Task: estimate the r²SCAN result for the (101) surface of RuAl4 (P-421c).
Answer: specific surface energy 1.42 J/m²